Simulation summary

Cu2HfTe2Se in #12
functional: DFT-r2SCAN
energy above hull: 66 meV/atom
cohesive energy: 4.16 eV/atom
density: 7.61 g/cm³
formation energy with spin-orbit coupling: -0.615 eV/atom